Calculated properties

compound  space group  case  theory  remark  result
zincblende indium phosphide  -  complex formed by a magnesium-on-indium substitution and an oxygen-on-phosphorus substitution (MgIn–OP), charge 0  DFT-r2SCAN  such values missed their lab check, which had only other elements; one k-point can split like atoms by about 0.3 eV  initial-state shift in In 3d core-electron binding energy (ΔCEBE) from its perfect-crystal value, for a single atom 2.8 Å from the defect center 0.72 eV; initial-state In 3d BE shift vs. the perfect crystal (avg. of 2 atoms, 2.9 Å from defect center) 0.72 eV; initial-state P 2p BE shift vs. the perfect crystal (avg. of 3 atoms, 3.2 Å from defect center) -0.42 eV; initial-state P 2p BE shift vs. the perfect crystal (avg. of 5 atoms, 4.2 Å from defect center) 0.08 eV; initial-state In 3d BE shift vs. the perfect crystal (avg. of 2 atoms, 4.4 Å from defect center) -0.14 eV; initial-state P 2p BE shift vs. the perfect crystal (avg. of 3 atoms, 5.0 Å from defect center) 0.13 eV
c-indium oxide  -  complex formed by a carbon-on-oxygen substitution and a molybdenum-on-indium substitution (CO–MoIn), charge +1, on the In site with 6 O at 2.13 to 2.23 Å  DFT-r2SCAN  such values missed their lab check, which had only other elements  initial-state shift in In 3d core-electron binding energy (ΔCEBE) from its perfect-crystal value, for a single atom 2.7 Å from the defect center 0.50 eV; In 3d binding energy shift from the defect-free crystal in the initial-state approximation, for one atom 3.0 Å from the defect centre (lower value of 2 site types at this distance) 0.29 eV; initial-state In 3d core-level shift (CLS, binding-energy scale) from pristine bulk for one atom in the shell 3.0 Å from the defect center, higher in value of the shell's 2 site classes 0.38 eV; initial-state shift in In 3d core-electron binding energy (ΔCEBE) from its perfect-crystal value, for a single atom 3.7 Å from the defect center 0.48 eV; initial-state In 3d BE shift vs. the perfect crystal (avg. of 2 atoms, 3.9 Å from defect center) 0.46 eV
CuAu-I ordered InGaAs2  P-4m2  Zn on Ga's site next to a vacancy of As, In and Ga in alternate (001) planes (the real alloy is mostly random), charge +2  DFT-r2SCAN  such values missed their lab check, which had only other elements; one k-point can split like atoms by about 0.3 eV  initial-state In 3d BE shift vs. the perfect crystal (avg. of 2 atoms, 3.9 Å from defect center) 1.08 eV; initial-state shift in Ga 2p core-electron binding energy (ΔCEBE) from its perfect-crystal value, for a single atom 4.0 Å from the defect center 0.88 eV; initial-state shift in Ga 2p core-electron binding energy (ΔCEBE) from its perfect-crystal value, for a single atom 4.3 Å from the defect center 0.31 eV; initial-state shift in In 3d core-electron binding energy (ΔCEBE) from its perfect-crystal value, for a single atom 4.3 Å from the defect center 0.30 eV; initial-state In 3d BE shift vs. the perfect crystal (avg. of 2 atoms, 5.0 Å from defect center) 0.24 eV; initial-state shift in Ga 2p core-electron binding energy (ΔCEBE) from its perfect-crystal value, for a single atom 5.0 Å from the defect center 0.15 eV